Calculations on N on O's site next to interstitial H in α-quartz GeO2 (P3121) (charge 0, atom: Ge with 3 O at 1.76 Å and 1 N at 1.81 Å, 1.8 Å from the defect) with DFT-r2SCAN yield a ground-state partial charge on germanium from Bader analysis of 2.44 e and a shift in the QTAIM atomic charge of Ge from its value in the defect-free crystal of -0.08 e.